First-principles data

When GdTe (Fm-3m) is calculated with r2SCAN+rVV10, the shortest Gd–Te distance is 3.10 Å.
When As₄Se₃ (R-3m) is calculated with r2SCAN+rVV10, the As–As nearest-neighbor distance is 2.53 Å and the shortest As–Se distance is 2.61 Å.
We ran r2SCAN meta-GGA on AgNiS₂O₈ (P-1) and found that its shortest S–O distance is 1.45 Å, its shortest Ni–O distance is 1.99 Å and its shortest Ag–O distance is 2.17 Å.
When rhombohedral GaLaO₃ is calculated with r2SCAN meta-GGA, the shortest Ga–O distance is 1.98 Å and the shortest La–O distance is 2.43 Å.
We ran r2SCAN meta-GGA on Bi₂SrO₆ (P-31m) and found that its shortest Bi–O distance is 2.11 Å and its shortest Sr–O distance is 2.56 Å.
When TlI (Cmcm) is calculated with r2SCAN+rVV10, the shortest Tl–I distance is 3.32 Å.
We ran r2SCAN+rVV10 on BaTeS₃ (Pnma) and found that its shortest Te–S distance is 2.37 Å and its shortest Ba–S distance is 3.27 Å.
We ran r2SCAN meta-GGA on SnBe₂GeAs₄ (I-4) and found that its shortest Be–As distance is 2.26 Å, its shortest Ge–As distance is 2.45 Å and its shortest Sn–As distance is 2.59 Å.
We ran r2SCAN meta-GGA on VAgCaO₄ (Pnma) and found that its shortest V–O distance is 1.69 Å, its shortest Ag–O distance is 2.23 Å and its shortest Ca–O distance is 2.35 Å.
We ran r2SCAN meta-GGA on Ga₂La₄O₉ cuspidine and found that its shortest Ga–O distance is 1.82 Å and its shortest La–O distance is 2.35 Å.
When CdZn4S5 (P3m1) is calculated with r2SCAN meta-GGA, the shortest Zn–S distance is 2.32 Å and the shortest Cd–S distance is 2.48 Å.
We ran r2SCAN+rVV10 on Ba2RhSn (R3m) and found that its shortest Rh–Sn distance is 2.67 Å, its shortest Ba–Rh distance is 3.43 Å and its shortest Ba–Sn distance is 3.44 Å.
When α-Si₃N₄ is calculated with r2SCAN meta-GGA, the shortest Si–N distance is 1.72 Å.
When r-BN is calculated with r2SCAN+rVV10, the shortest B–N distance is 1.44 Å.
We ran r2SCAN meta-GGA on Rh₂TbB₂C (I4/mmm) and found that its shortest B–C distance is 1.49 Å, its shortest Rh–B distance is 2.18 Å and its shortest Tb–C distance is 2.67 Å.
When KHg2F6 (C2/m) is calculated with r2SCAN+rVV10, the shortest Hg–F distance is 2.01 Å and the shortest K–F distance is 2.59 Å.